Calculated properties

crystal; symmetry; system; functional; remark; result
wurtzite GaN; P63mc; Ge on Ga's site next to a vacancy of Ga, net spin 1 μB at charge -1 and 0 μB at charge -2; DD-r2SCAN + one-dimensional multiphonon theory with HSE06 coupling; such values missed their lab check badly, and real capture can be far faster; direct multiphonon capture cross-section at 300 K (electron capture at charge -1) 2.3e-20 cm²
4H-silicon carbide; P63mc, #186; defect pair of a Si vacancy and vanadium substituting for Si, Si_h–Si_k site pair, M(q = -2) = 1 μ_B, M(q = -3) = 0 μ_B; HSE06 + one-dimensional multiphonon theory; "the spin is unsure; may be a broken-symmetry spin state; such values missed their lab check badly, and real capture can be far faster"; "direct multiphonon capture cross-section at 300 K (electron capture at charge -2) 3.9e-20 cm²; direct multiphonon capture cross-section at 150 K (electron capture at charge -2) 3.4e-21 cm²; direct multiphonon capture cross-section at 450 K (electron capture at charge -2) 1.1e-19 cm²; direct multiphonon capture coefficient at 300 K (electron capture at charge -2) 7.6e-13 cm³/s; activation energy of the capture cross-section near 300 K (electron capture at charge -2) 0.08 eV"
bromellite (beryllium oxide); -; interstitial H (H_{i}), total magnetic moment 0 μB for q = +1 and 1 μB for q = 0, metastable configuration at q = +1; HISS + one-dimensional multiphonon theory with HSE06 coupling; "one charge is never the lowest (negative U); one vibration describes it poorly; the carrier changes its orbital on the way; from an extrapolated curve; near or past the s-wave limit, so it only shows fast capture; such values missed their lab check badly, and real capture can be far faster"; direct multiphonon capture cross-section at 300 K (electron capture at charge +1) 3.5e-13 cm²
zinc-blende ZnS; -; interstitial H (H_{i}), total magnetic moment 1 μB for q = 0 and 0 μB for q = -1; HISS + one-dimensional multiphonon theory with HSE06 coupling; "one charge is never the lowest (negative U); such values missed their lab check badly, and real capture can be far faster"; direct multiphonon capture cross-section at 300 K (electron capture at charge 0) 7.4e-19 cm²
IGZO; P2/m, #10; defect pair of antisite Zn on the Ga sublattice and N substituting for O (Zn_{Ga}–N_{O}), cation-ordered model, O sublattice site surrounded by 2 Ga + 2 Zn at 1.99 Å on average, spin moment 2 μB at charge +2 and 1 μB at charge +1, higher-energy local minimum at charge +1; HSE06 + one-dimensional multiphonon theory; "one charge is never the lowest (negative U); other routes probably dominate; such values missed their lab check badly, and real capture can be far faster"; "direct multiphonon capture cross-section at 300 K (electron capture at charge +2) 9.4e-17 cm²; direct multiphonon capture cross-section at 150 K (electron capture at charge +2) 1.8e-16 cm²; direct multiphonon capture cross-section at 450 K (electron capture at charge +2) 6.1e-17 cm²; direct multiphonon capture coefficient at 300 K (electron capture at charge +2) 2.2e-09 cm³/s; activation energy of the capture cross-section near 300 K (electron capture at charge +2) -0.03 eV"
c-silicon; -; defect pair of interstitial Fe and B at a substitutional site (Fe_{i}–B_{Si}), total magnetic moment 4 μB for q = +1 and 3 μB for q = 0; HSE06 + one-dimensional multiphonon theory; "the carrier changes its orbital on the way; from an extrapolated curve; such values missed their lab check badly, and real capture can be far faster"; "direct multiphonon capture cross-section at 300 K (hole capture at charge 0) 1.8e-15 cm²; direct multiphonon capture cross-section at 150 K (hole capture at charge 0) 3.3e-15 cm²; direct multiphonon capture cross-section at 450 K (hole capture at charge 0) 1.2e-15 cm²; direct multiphonon capture coefficient at 300 K (hole capture at charge 0) 2.8e-08 cm³/s; activation energy of the capture cross-section near 300 K (hole capture at charge 0) -0.02 eV"
wurtzite aluminum nitride; P63mc, #186; O substituting for N (O_{N}), total magnetic moment 1 μB for q = 0 and 0 μB for q = -1; HISS + one-dimensional multiphonon theory with HSE06 coupling; "one charge is never the lowest (negative U); one vibration describes it poorly; such values missed their lab check badly, and real capture can be far faster"; direct multiphonon capture cross-section at 300 K (electron capture at charge 0) 6.6e-15 cm²
wurtzite ZnO; P63mc; In on Zn's site next to a vacancy of O, net spin 0 μB at charge +3 and 1 μB at charge +2, in a metastable form at charge +3; HSE06 + one-dimensional multiphonon theory; "one charge is never the lowest (negative U); the pair isn't bound at some charges; one vibration describes it poorly; from an extrapolated curve; near or past the s-wave limit, so it only shows fast capture; such values missed their lab check badly, and real capture can be far faster"; "direct multiphonon capture cross-section at 300 K (electron capture at charge +3) 2e-13 cm²; direct multiphonon capture cross-section at 150 K (electron capture at charge +3) 7e-14 cm²; direct multiphonon capture cross-section at 450 K (electron capture at charge +3) 3.5e-13 cm²; direct multiphonon capture coefficient at 300 K (electron capture at charge +3) 4.6e-06 cm³/s; activation energy of the capture cross-section near 300 K (electron capture at charge +3) 0.04 eV"